Q: What does r²SCAN+rVV10 give for Cu1 P1 Sn1 (Cmcm, #63)?
A: The formation energy from the elements is 0.07 eV/atom.

Task: estimate the r2SCAN meta-GGA result for Fe3 Ga2 (R3̄m, #166).
Answer: formation energy from the elements -0.06 eV/atom